DFT results

Crystal	Space group	System	Functional	Longest distance from Al to its first shell of neighbours [Å]	Mean transverse strain [%]
In2Al2NAs3	Pmm2, #25	-2% [001] uniaxial strain	DFT-r2SCAN	1.898	0.710